Simulation summary

- Ga₂Ni₉Ge in P3̄m1: LDA (remark: doubtful: it includes the strain energy of another functional's geometry) excess enthalpy over a mechanical mixture of Pm3̄m Ni₃Ge and Pm3̄m Ni₃Ga 0.094 meV atom⁻¹